harmonic transition-state theory on rev-vdW-DF2 run on the reaction acac* + O* → CH3C(O)CHC(CH2)O* + OH* on Mo(321), acac: acetylacetonate (remark: this method missed its lab check on barriers) finished: common logarithm of the rate constant of the forward reaction in s⁻¹ per site, at 200 °C and unit coverages = 0.3, common logarithm of the rate constant of the forward reaction in s⁻¹ per site, at 300 °C and unit coverages = 2.5, common logarithm of the rate constant of the forward reaction in s⁻¹ per site, at 400 °C and unit coverages = 4.1, log10 of the reverse rate constant in s⁻¹ at 300 °C, per site at unit coverages = 3.6
harmonic transition-state theory on optB88-vdW//rev-vdW-DF2 run on CF2C(O)O* → CFC(O)O* + F* on Rh(211) (remark: the same calculation in rev-vdW-DF2 missed its lab check on barriers) finished: decadic logarithm of the forward rate coefficient in s⁻¹ at 200 °C = 6.1, decadic logarithm of the forward rate coefficient in s⁻¹ at 300 °C = 7.3, decadic logarithm of the forward rate coefficient in s⁻¹ at 400 °C = 8.2, log10 of the reverse rate constant in s⁻¹ at 300 °C, per site at unit coverages = 1.4
harmonic transition-state theory on r2SCAN+rVV10//rev-vdW-DF2 run on Ru(C2H5)(CO)(ads) → Ru(C2H5)(ads) + CO(ads) on Ru(10-11) (remark: the same calculation in rev-vdW-DF2 missed its lab check on barriers) finished: decadic logarithm of the forward rate coefficient in s⁻¹ at 200 °C = 11.7, decadic logarithm of the forward rate coefficient in s⁻¹ at 300 °C = 11.9, decadic logarithm of the forward rate coefficient in s⁻¹ at 400 °C = 12.1, log10 of the reverse rate constant in s⁻¹ at 300 °C, per site at unit coverages = 9.1
harmonic transition-state theory on RPBE//rev-vdW-DF2 run on the reaction SiCl(CH3)2* → SiClCH3* + CH3* on Ir(111) finished: decadic logarithm of the forward rate coefficient in s⁻¹ at 200 °C = 5.3, decadic logarithm of the forward rate coefficient in s⁻¹ at 300 °C = 6.5, decadic logarithm of the forward rate coefficient in s⁻¹ at 400 °C = 7.3, log10 of the reverse rate constant in s⁻¹ at 300 °C, per site at unit coverages = 3.7